compound & space group & method & result \\
\hline
monoclinic C18H16O2 & P2_1/c & r2SCAN+rVV10 & calculated direct gap Eg^dir 2.71 eV \\
orthorhombic Cs2AuH (cesium gold hydride) & Cmcm & HSE06 hybrid DFT & calculated direct gap Eg^dir 0.57 eV; calculated Eg (with SOC) 0.58 eV; calculated smallest same-k valence-to-conduction gap with SOC 0.58 eV \\